First-principles data

Compound	Symmetry	Case	Method	Remark	Result
Al9CdMnMo	P-6m2	-	LAK	-	mean density of states in a window of roughly ±0.4 eV centred on E_F 0.409 states/eV per atom; spin polarisation near the Fermi level -15.88 %; largest atomic spin magnetic moment 2.898 Bohr magnetons
W3Nb3C5	Cm	-	r2SCAN+rVV10	-	mean density of states in a window of roughly ±0.4 eV centred on E_F 0.392 states/eV per atom
Al2FeLa3O9	P4/mmm	+3% axial strain along [001] at fixed cross-section	DFT (PBE)	-	mean density of states in a window of roughly ±0.4 eV centred on E_F 0.162 states/eV per atom; spin polarisation near the Fermi level -47.84 %; axial stress under uniaxial loading (tensile positive) 4.306 GPa
GaIn5Sb6	C2/m	P = 0.5 GPa	DFT (PBE)	-	mean density of states in a window of roughly ±0.4 eV centred on E_F 0.549 states/eV per atom
Nb5C6	P63/mcm	at the lattice parameters of Nb5N6	optB88-vdW	-	mean density of states in a window of roughly ±0.4 eV centred on E_F 0.386 states/eV per atom
IrRu2NbO8	Cmm2	+2% uniaxial strain parallel to [001]	r2SCAN+rVV10	-	mean density of states in a window of roughly ±0.4 eV centred on E_F 0.444 states/eV per atom
Hf6CN5	C2/m	+1.6% uniaxial strain parallel to [100]	DFT (PBE)	-	mean density of states in a window of roughly ±0.4 eV centred on E_F 0.266 states/eV per atom; elastic strain energy 4.322 meV atom⁻¹; axial stress under uniaxial loading (tensile positive) 7.212 GPa
Ta3SnSe6	P63/mcm	on the lattice of Ta3SnS6	DFT (PBE)	-	mean density of states in a window of roughly ±0.4 eV centred on E_F 0.301 states/eV per atom
SrAlSn	P63/mmc	on the lattice of SrGaSn	LAK	-	mean density of states in a window of roughly ±0.4 eV centred on E_F 0.228 states/eV per atom
tungsten telluride	Pmn21	-2% uniaxial strain parallel to [010]	PBE+D3(BJ)	-	mean density of states in a window of roughly ±0.4 eV centred on E_F 0.267 states/eV per atom; elastic strain energy 4.838 meV atom⁻¹; axial stress under uniaxial loading (tensile positive) -3.067 GPa
Pb3C2Ge	P3m1	P = 3 GPa	DFT-LDA	-	mean density of states in a window of roughly ±0.4 eV centred on E_F 0.244 states/eV per atom
MoW2TaS8	P3m1	-	TPSS	doubtful	mean density of states in a window of roughly ±0.4 eV centred on E_F 0.171 states/eV per atom
FeMn4CuS8	F-43m	-	DFT-LDA	-	mean density of states in a window of roughly ±0.4 eV centred on E_F 0.689 states/eV per atom; spin polarisation near the Fermi level -8.51 %; largest atomic spin magnetic moment 2.192 Bohr magnetons
Mo2NbN3	P-3m1	-	DFT (PBEsol)	-	mean density of states in a window of roughly ±0.4 eV centred on E_F 0.428 states/eV per atom
MnRu3	P4/mmm	-	DFT (PBE)	-	mean density of states in a window of roughly ±0.4 eV centred on E_F 1.062 states/eV per atom; largest atomic spin magnetic moment 2.553 Bohr magnetons
Mn2Rh2SbIn3	Pm	-	vdW-DF2	-	mean density of states in a window of roughly ±0.4 eV centred on E_F 0.691 states/eV per atom; largest atomic spin magnetic moment 3.291 Bohr magnetons
InBP2	P3m1	-	DFT (PBE)	-	mean density of states in a window of roughly ±0.4 eV centred on E_F 0.099 states/eV per atom
NiCo2RuSi8	Pmmm	-	DFT (PBE)	-	mean density of states in a window of roughly ±0.4 eV centred on E_F 0.345 states/eV per atom
CrNbP	Pnma	-	DFT (PBE)	-	mean density of states in a window of roughly ±0.4 eV centred on E_F 0.772 states/eV per atom; spin polarisation near the Fermi level 17.90 %; largest atomic spin magnetic moment 1.276 Bohr magnetons
Na2Mn2PAs	P4mm	no spin	revPBE	-	mean density of states in a window of roughly ±0.4 eV centred on E_F 0.913 states/eV per atom
HfTa5C3Si3	Cm	-	DFT (PBE)	-	mean density of states in a window of roughly ±0.4 eV centred on E_F 0.396 states/eV per atom
tantalum(IV) sulfide	P63mc	-	PBE+D3(BJ)	doubtful	mean density of states in a window of roughly ±0.4 eV centred on E_F 0.619 states/eV per atom
Rh5B4	P63/mmc	-1% uniaxial strain parallel to [11-20]	DFT (PBEsol)	doubtful	mean density of states in a window of roughly ±0.4 eV centred on E_F 0.327 states/eV per atom
Co4V3TiSi4	Pm	+1.6% uniaxial strain parallel to [100]	revTPSS	-	mean density of states in a window of roughly ±0.4 eV centred on E_F 0.700 states/eV per atom